Calculated properties

According to SG4, In2SiGeS6 (Cm) (remark: doubtful: it includes the strain energy of another functional's geometry) has an energy of mixing from InGeS3 and InSiS3 in the C2/m structure of 1.026 meV/atom.